1. bare (111) slab of bixbyite-phase In<sub>2</sub>O<sub>3</sub>, Cl atom (in Cl3Si; bonded to Si; Cl-Si 2.10 Å) of reacted SiCl4 (split into Cl3Si (on O) and Cl (on In)), coverage 0.56 per nm²: r2SCAN+rVV10 (remark: other products may be lower) perpendicular height above the outermost heavy atom of the adsorbate-free substrate 1.6 angstrom
2. bare AlN(10-10), Cl atom (in Cl3Si; bonded to Si, and to Al of the surface; Cl-Si 2.14 Å, Cl-surface Al 2.42 Å) of the adsorbed product of the step Si2Cl6 → SiCl3* + SiCl3* (SiCl3 = trichlorosilyl), coverage 1.08 per nm²: r2SCAN+rVV10 (remark: the product may have lower forms) perpendicular height above the outermost heavy atom of the adsorbate-free substrate 2.1 angstrom
3. uncovered (100) face of Si<sub>0.5</sub>Ge<sub>0.5</sub>, reconstructed into asymmetric dimers with primitive (2×2) periodicity, Xe atom (no bond to the surface) of reacted XeF2 (split into Xe (with no bond to the surface) and 2 × F (on Si)), coverage 0.82 per nm²: r2SCAN+rVV10 (remark: one random arrangement of the alloy; other products may be lower) perpendicular height above the outermost heavy atom of the adsorbate-free substrate 1.7 angstrom
4. bare m-HfO<sub>2</sub>(001) surface, F atom (bonded to 2 Hf of the surface; F-surface Hf 2.11 to 2.12 Å) of reacted hexafluorobutadiene (split into C4F4 (on Hf and O) and 2 × F (on Hf)), coverage 0.95 per nm²: r2SCAN+rVV10 (remark: the surface is metastable, as it has a lower form; other products may be lower) perpendicular height above the outermost heavy atom of the adsorbate-free substrate 0.1 angstrom
5. bare Cu(111) surface, N atom (bonded to 2 C and Ti; N-C 1.45 Å, N-Ti 1.94 Å) of intact adsorbed Ti(NMe2)4, coverage 0.67 per nm²: r2SCAN+rVV10 perpendicular height above the outermost heavy atom of the adsorbate-free substrate 4.8 angstrom
6. bare Ir(111), C atom (bonded to O and 2 C, and to Ir of the surface; C-O 1.40 Å, C-C 1.44 to 1.50 Å, C-surface Ir 2.19 Å) of intact adsorbed Ir(acac)3, coverage 0.63 per nm²: r2SCAN+rVV10 perpendicular height above the outermost heavy atom of the adsorbate-free substrate 2.2 angstrom